DFT results

r²SCAN+D3(BJ) gives S-site As (As_S) (site 2 of 4) in MoNbS4 (P-3m1, #164) (12.5% As-doped) a D(E) averaged from about 0.4 eV below to about 0.4 eV above EF of 0.358 states/eV per atom. PBE predicts that In-site Zn (Zn_In) in ordered In0.5Ga0.5P0.5Sb0.5 (R3m, #160) (substituted fraction x = 1/7) has a D(E) averaged from about 0.4 eV below to about 0.4 eV above EF of 0.170 states/eV per atom. AM05 predicts that C-site N (N_C) in CNb2 (P-3m1, #164) (doped with 11.1% nitrogen and biaxially strained by -1% in the (0001) plane) has a D(E) averaged from about 0.4 eV below to about 0.4 eV above EF of 0.463 states/eV per atom. PBE+D3(BJ) gives Te-site Sb (Sb_Te) (site 2 of 4) in beta-MoTe2 (6.25% Sb-doped) a D(E) averaged from about 0.4 eV below to about 0.4 eV above EF of 0.363 states/eV per atom. PBE predicts that YNb5VSn6 (Cmm2) has a D(E) averaged from about 0.4 eV below to about 0.4 eV above EF of 0.493 states/eV per atom and a ΔH_mix relative to YNb6Sn6 (P6/mmm) and YV6Sn6 (P6/mmm) of 8.088 meV atom⁻¹. r2SCAN gives a neutral Fe vacancy (site 3 of 3) in Fe7Ru (P-6m2) (24-atom cell) (remark: doubtful: the cells may be in different spin or electronic states, so their differences needn't come from the stated change) a D(E) averaged from about 0.4 eV below to about 0.4 eV above EF of 1.021 states/eV per atom. r2SCAN gives ordered Sc2In0.5Ga0.5 (P-6m2, #187) (remark: doubtful) a D(E) averaged from about 0.4 eV below to about 0.4 eV above EF of 1.004 states/eV per atom. LDA predicts that S-site As (As_S) in MoS2Se2Ta (P-6m2, #187) (substituted fraction x = 1/8) has a D(E) averaged from about 0.4 eV below to about 0.4 eV above EF of 0.458 states/eV per atom. PW91 predicts that a neutral interstitial O atom (O_i) in beta-Si2Sr (30 atoms/cell) has a D(E) averaged from about 0.4 eV below to about 0.4 eV above EF of 0.309 states/eV per atom. r2SCAN gives Au substituting for Ni (site 2 of 3) in PtNi3Si4 (Pm) (8.33% Au) a D(E) averaged from about 0.4 eV below to about 0.4 eV above EF of 0.282 states/eV per atom. r²SCAN+rVV10 predicts that Ge-site Bi (Bi_Ge) in GeSeTh (I4/mmm, #139) (substituted fraction x = 1/10) has a D(E) averaged from about 0.4 eV below to about 0.4 eV above EF of 0.219 states/eV per atom. PBE predicts that a neutral interstitial Li atom (Li_i) in C2SiTa (P6_3mc, #186) (32 atoms/cell) has a D(E) averaged from about 0.4 eV below to about 0.4 eV above EF of 0.355 states/eV per atom. PBE predicts that Hf-site Nb (Nb_Hf) (15-fold site) in Ga3Hf5 (P6_3/mcm, #193) (10% Nb-doped) has a D(E) averaged from about 0.4 eV below to about 0.4 eV above EF of 0.680 states/eV per atom. RPBE gives Au5CuSn6 (R-3, #148) a D(E) averaged from about 0.4 eV below to about 0.4 eV above EF of 0.356 states/eV per atom. PBE predicts that Te-site As (As_Te) (site 1 of 2) in ordered CuSe0.25Te0.75 (P-6m2, #187) (substituted fraction x = 1/12) has a D(E) averaged from about 0.4 eV below to about 0.4 eV above EF of 0.471 states/eV per atom. PBE gives Sn substituting for Ti in Ti2AlN (P63/mmc) (1 in 16) a D(E) averaged from about 0.4 eV below to about 0.4 eV above EF of 0.433 states/eV per atom. PBE predicts that neutral antisite Si on the Pt sublattice (Si_Pt) (site 4 of 4) in ordered PtGe0.25Si0.75 (Pm, #6) (32 atoms/cell) has a D(E) averaged from about 0.4 eV below to about 0.4 eV above EF of 0.300 states/eV per atom. PBE predicts that a neutral interstitial C atom (C_i) in Al3B8Mg (Pmmm, #47) (48 atoms/cell) has a D(E) averaged from about 0.4 eV below to about 0.4 eV above EF of 0.106 states/eV per atom. rVV10 gives F substituting for O in alpha-SnO (P4/nmm) (1 in 16) a D(E) averaged from about 0.4 eV below to about 0.4 eV above EF of 0.092 states/eV per atom. PBE gives neutral antisite Ru on the Al sublattice (Ru_Al) in AlCuRu (Fmmm, #69) (24 atoms/cell) a D(E) averaged from about 0.4 eV below to about 0.4 eV above EF of 0.789 states/eV per atom. r2SCAN predicts that AlZn (Pmma) has a D(E) averaged from about 0.4 eV below to about 0.4 eV above EF of 0.338 states/eV per atom. LAK predicts that a neutral N vacancy (next to 6 Mo) in W2Mo3N5 (P-6m2) (40-atom cell) has a D(E) averaged from about 0.4 eV below to about 0.4 eV above EF of 0.473 states/eV per atom. PBEsol predicts that ordered In2.5Al0.5NSb2 (Pm, #6) has a D(E) averaged from about 0.4 eV below to about 0.4 eV above EF of 0.185 states/eV per atom. r²SCAN+rVV10 gives Ba2FeNbO6 (P4/mmm, #123) (remark: not the ground state) a D(E) averaged from about 0.4 eV below to about 0.4 eV above EF of 0.114 states/eV per atom, a spin polarisation in the vicinity of the Fermi level of -37.74 % and a highest spin moment of any atom of 3.998 μ_B.